compound & space group & theory & result \\
\hline
Cu1 Hf1 Rb1 Se3 & No. 63 & HSE06 & net magnetization 0.00 μB per atom \\
O7 Zn3 Zr2 & No. 36 & r²SCAN+rVV10 & enthalpy of formation -2.63 eV/atom \\